Calculated properties

process e⁻ + Pt(NH2)(acac)(g) → Pt(NH2)(g) + acac⁺(g, rearranged) + 2 e⁻, acac: acetylacetonato by PBE0-D3(BJ)//ωB97X-D3(BJ) (remark: not checked against measurements) -> reaction threshold energy from thermochemistry at 0 K 11.90 eV
the gas-phase dissociative ionization e⁻ + SbCl2(NEtMe) → SbCl(NEtMe)⁺ + Cl + 2 e⁻ by CCSD(T)//ωB97X-D3(BJ) (remark: not checked against measurements) -> reaction threshold energy from thermochemistry at 0 K 10.13 eV
gas-phase dissociative electron attachment e⁻ + GeCl3(OEt) → GeCl3⁻ + OEt by CCSD(T)//ωB97X-D3(BJ) (remark: not checked against measurements; a structure keeps a stray imaginary mode) -> reaction threshold energy from thermochemistry at 0 K 0.00 eV
electron ionization of gaseous Cr(CO)5(N2) with neutral loss of Cr(CO)4(N2) to leave CO⁺ and 2 free electrons by r²SCAN-D4//ωB97X-D3(BJ) -> reaction threshold energy from thermochemistry at 0 K 15.66 eV
gas-phase dissociative electron attachment e⁻ + Cu(MeCp)2 → Cu(MeCp) + MeCp⁻ by ωB97M-V//ωB97X-D3(BJ) (remark: not checked against measurements) -> reaction threshold energy from thermochemistry at 0 K 0.37 eV
gas-phase dissociative ionization e⁻ + GaF3(NCMe) → GaF3 + MeCN⁺ + 2 e⁻, NCMe: acetonitrile by CCSD(T)//ωB97X-D3(BJ) (remark: not checked against measurements) -> reaction threshold energy from thermochemistry at 0 K 13.32 eV
gas-phase ion-pair formation e⁻ + LaH(NMe2)2 → La(NMe2)2⁺ + H⁻ + e⁻ by r²SCAN-D4//ωB97X-D3(BJ) (remark: not checked against measurements) -> reaction threshold energy from thermochemistry at 0 K 6.73 eV
the gas-phase dissociative electron attachment e⁻ + Ta(NEt)Br3 → TaBr3 + NEt⁻ by CCSD(T)//ωB97X-D3(BJ) (remark: not checked against measurements; a ground state's spin is unsure; spin-contaminated) -> reaction threshold energy from thermochemistry at 0 K 6.27 eV
gas-phase dissociative electron attachment e⁻ + Zr(NMe2)3(O2CH) → Zr(NMe2)3 + O2CH⁻ by PBE0-D3(BJ)//ωB97X-D3(BJ) (remark: not checked against measurements) -> reaction threshold energy from thermochemistry at 0 K 2.12 eV
Cr(CO)3(PF3)⁻ + CO channel of dissociative attachment to Cr(CO)4(PF3) in the gas phase by r²SCAN-D4//ωB97X-D3(BJ) (remark: not checked against measurements) -> reaction threshold energy from thermochemistry at 0 K -0.27 eV
gas-phase dissociative ionization e⁻ + triaz → (CH3)2CHNNNC(CH3)2 + H⁺ + 2 e⁻, parent molecule: the neutral radical of the 1,3-diisopropyltriazenido ligand by CCSD(T)//ωB97X-D3(BJ) (remark: not checked against measurements) -> reaction threshold energy from thermochemistry at 0 K 15.05 eV
electron ionization of gaseous Co(SiCl3)(CO) with neutral loss of Co(SiCl3) to leave CO⁺ and 2 free electrons by CCSD(T)//ωB97X-D3(BJ) (remark: not checked against measurements) -> reaction threshold energy from thermochemistry at 0 K 15.51 eV
gas-phase dissociative electron attachment e⁻ + La(NH2)(NEtMe)2 → La(NH2)(NEtMe) + NEtMe⁻ by r²SCAN-D4//ωB97X-D3(BJ) (remark: not checked against measurements) -> reaction threshold energy from thermochemistry at 0 K 2.70 eV
the gas-phase dissociative ionization e⁻ + MgCp(NHtBu) → Mg(NHtBu) + Cp⁺ + 2 e⁻ by ωB97M-V//ωB97X-D3(BJ) (remark: not checked against measurements) -> reaction threshold energy from thermochemistry at 0 K 11.99 eV
gas-phase dissociative electron attachment e⁻ + As(NEt2)2(OH) → As(NEt2)2 + OH⁻ by r²SCAN-D4//ωB97X-D3(BJ) (remark: not checked against measurements) -> reaction threshold energy from thermochemistry at 0 K 1.86 eV
gas-phase dissociative ionization e⁻ + Sb(SMe)3 → Sb(SMe)2 + SMe⁺ (rearranged) + 2 e⁻ by PBE0-D3(BJ)//ωB97X-D3(BJ) (remark: not checked against measurements) -> reaction threshold energy from thermochemistry at 0 K 10.44 eV
the gas-phase dissociative ionization e⁻ + CrCpF → CrF + Cp⁺ + 2 e⁻ by r²SCAN-D4//ωB97X-D3(BJ) (remark: not checked against measurements) -> reaction threshold energy from thermochemistry at 0 K 11.18 eV
gas-phase ion-pair formation e⁻ + In(NMe2)3 → In(NMe2)2⁻ + NMe2⁺ (rearranged) + e⁻ by ωB97M-V//ωB97X-D3(BJ) (remark: not checked against measurements) -> reaction threshold energy from thermochemistry at 0 K 6.07 eV
the gas-phase dissociative ionization e⁻ + CrO2(NEtMe)2 → CrO(NEtMe)2 + O⁺ + 2 e⁻ by r²SCAN-D4//ωB97X-D3(BJ) (remark: not checked against measurements; the double hybrid and the other functionals disagree) -> reaction threshold energy from thermochemistry at 0 K 19.40 eV
gas-phase dissociative ionization e⁻ + Cr(CO)5(CNMe) → Cr(CO)4(CNMe)⁺ + CO + 2 e⁻, CNMe: methyl isocyanide by r²SCAN-D4//ωB97X-D3(BJ) (remark: the double hybrid and the other functionals disagree; a ground state's spin is unsure) -> reaction threshold energy from thermochemistry at 0 K 9.49 eV
the gas-phase dissociative ionization e⁻ + AsMe2(NEtMe) → AsMe(NEtMe) + CH3⁺ + 2 e⁻ by r²SCAN-D4//ωB97X-D3(BJ) (remark: not checked against measurements) -> reaction threshold energy from thermochemistry at 0 K 12.49 eV
gas-phase ion-pair formation e⁻ + NbCl4(OtBu) → NbCl4⁻ + OtBu⁺ (rearranged) + e⁻ by B2GP-PLYP-D3(BJ)//ωB97X-D3(BJ) (remark: not checked against measurements) -> reaction threshold energy from thermochemistry at 0 K 7.04 eV
gas-phase dissociative ionization e⁻ + Y(NMe2)3 → Y(NMe2)2⁺ + NMe2 + 2 e⁻ by ωB97M-V//ωB97X-D3(BJ) (remark: not checked against measurements) -> reaction threshold energy from thermochemistry at 0 K 8.69 eV
the gas-phase dissociative electron attachment e⁻ + Pt(CO)2(thf) → Pt(CO)2⁻ + THF, thf: tetrahydrofuran by ωB97M-V//ωB97X-D3(BJ) (remark: not checked against measurements) -> reaction threshold energy from thermochemistry at 0 K -0.54 eV